Calculated properties

Calculations on Y₂SiO₄S in Pbcm with r2SCAN yield a modulus of rigidity of 69 GPa and a Young's modulus E of 167 GPa.
With PBEsol, we obtain for the (0001) NdThNi₄ surface in P6/mmm (NSP calculation) an E_surf of 1.54 J m⁻².
Calculations on NiCr₃Ru₄(BO₃)₈ in P1 with r2SCAN yield a B_0 of 210 GPa.
Calculations on Cs₂RbCuWTeS₄ in P2₁/m with PBEsol yield a magnetic moment per atom of 0.00 μ_B/atom.